{"formula": "pristine Co(0001)", "case": "ordered monolayer of the phosphonic acid C10H6F17O3P (R-PO(OH)2 → RPO3* + H2, R = 1H,1H,2H,2H-perfluorodecyl), 2.72 molecules/nm², 1 per cell", "xc": "rev-vdW-DF2", "n(gauche) for the tail bonds [per cell]": 0, "average number of bonds between adsorbate and surface, Nb [per molecule]": 3, "average O–Co bond length (molecule–surface) [Å]": 1.93}
{"formula": "bare Nb(110)", "case": "ordered monolayer of the thiol C8H18S (R-SH → RS* + ½ H2, R = octyl), 4.34 molecules per nm², 1 per cell", "xc": "rev-vdW-DF2", "n(gauche) for the tail bonds [per cell]": 0, "average number of bonds between adsorbate and surface, Nb [per molecule]": 4, "average S–Nb bond length (molecule–surface) [Å]": 2.59}
{"formula": "bare Ti(0001)", "case": "ordered monolayer of the amine C10H6F17N (R-NH2 → RNH2*, R = 1H,1H,2H,2H-perfluorodecyl), 3.37 molecules per nm², 1 per cell", "xc": "rev-vdW-DF2", "remark": "r2SCAN+rVV10's magnetism here may be an artefact; without spin, though the layer may be magnetic", "n(gauche) for the tail bonds [per cell]": 0, "average number of bonds between adsorbate and surface, Nb [per molecule]": 1, "bond distance between the adsorbate N and the surface Ti [Å]": 2.24}
{"formula": "bare Pd(111)", "case": "ordered monolayer of the carboxylic acid C5H10O2 (R-COOH → RCOO* + ½ H2, R = butyl), 3.81 molecules per nm², 1 per cell", "xc": "rev-vdW-DF2", "remark": "r2SCAN+rVV10's magnetism here may be an artefact", "n(gauche) for the tail bonds [per cell]": 0, "average number of bonds between adsorbate and surface, Nb [per molecule]": 2, "average O–Pd bond length (molecule–surface) [Å]": 2.10}
{"formula": "bare SnO2(110) in the rutile structure", "case": "ordered monolayer of the phosphonic acid C10H6F17O3P (R-PO(OH)2 → RPO3H* + H*, R = 1H,1H,2H,2H-perfluorodecyl, H* on a surface anion), 1.86 molecules/nm², 2 per cell", "xc": "rev-vdW-DF2", "remark": "sensitive to the slab's thickness; protons moved, so the layer isn't quite the equation's product", "n(gauche) for the tail bonds [per cell]": 0, "average number of bonds between adsorbate and surface, Nb [per molecule]": 2, "average O–Sn bond length (molecule–surface) [Å]": 2.07}
{"formula": "bare β-Ga2O3(010)", "case": "ordered monolayer of the alcohol C4H10O (R-OH → RO* + H*, R = butyl, H* on a surface anion), 4.37 molecules per nm², 3 per cell", "xc": "rev-vdW-DF2", "remark": "includes a rearrangement of the surface", "n(gauche) for the tail bonds [per cell]": 0, "average number of bonds between adsorbate and surface, Nb [per molecule]": 1.67, "average O–Ga bond length (molecule–surface) [Å]": 1.98}
{"formula": "pristine Cu(110)", "case": "ordered monolayer of the thiol C10H5F17S (R-SH → RS* + ½ H2, R = 1H,1H,2H,2H-perfluorodecyl), 3.72 molecules/nm², 2 per cell", "xc": "rev-vdW-DF2", "remark": "without the metal adatoms that real thiolates bind", "n(gauche) for the tail bonds [per cell]": 0, "average number of bonds between adsorbate and surface, Nb [per molecule]": 3.5, "average S–Cu bond length (molecule–surface) [Å]": 2.41}
{"formula": "pristine Rh(111)", "case": "ordered monolayer of the alcohol C10H5F17O (R-OH → RO* + ½ H2, R = 1H,1H,2H,2H-perfluorodecyl), 2.68 molecules/nm², 1 per cell", "xc": "rev-vdW-DF2", "n(gauche) for the tail bonds [per cell]": 0, "average number of bonds between adsorbate and surface, Nb [per molecule]": 3, "average O–Rh bond length (molecule–surface) [Å]": 2.16}
{"formula": "bare m-ZrO2(001) surface", "case": "ordered monolayer of the phosphonic acid C10H6F17O3P (R-PO(OH)2 → RPO3H* + H*, R = 1H,1H,2H,2H-perfluorodecyl, H* on a surface anion), 1.86 molecules/nm², 1 per cell", "xc": "rev-vdW-DF2", "remark": "protons moved, so the layer isn't quite the equation's product; includes a rearrangement of the surface; the reference surface relaxed to a lower form", "n(gauche) for the tail bonds [per cell]": 0, "average number of bonds between adsorbate and surface, Nb [per molecule]": 4, "average O–Zr bond length (molecule–surface) [Å]": 2.25}
{"formula": "bare Ta(110)", "case": "ordered monolayer of the thiol C11H24S (R-SH → RS* + ½ H2, R = undecyl), 4.35 molecules per nm², 1 per cell", "xc": "rev-vdW-DF2", "n(gauche) for the tail bonds [per cell]": 0, "average number of bonds between adsorbate and surface, Nb [per molecule]": 4, "average S–Ta bond length (molecule–surface) [Å]": 2.59}
{"formula": "pristine Ir(111)", "case": "ordered monolayer of the phosphonic acid C11H23O3P (R-PO(OH)2 → RPO3H* + ½ H2, R = undec-10-enyl), 4.49 molecules/nm², 2 per cell", "xc": "rev-vdW-DF2", "n(gauche) for the tail bonds [per cell]": 0, "average number of bonds between adsorbate and surface, Nb [per molecule]": 2, "average O–Ir bond length (molecule–surface) [Å]": 2.19}
{"formula": "bare GaN(10-10)", "case": "ordered monolayer of the alcohol C18H38O (R-OH → RO* + H*, R = octadecyl, H* on a surface anion), 2.43 molecules per nm², 2 per cell", "xc": "rev-vdW-DF2", "n(gauche) for the tail bonds [per cell]": 0, "average number of bonds between adsorbate and surface, Nb [per molecule]": 1, "average O–Ga bond length (molecule–surface) [Å]": 1.83}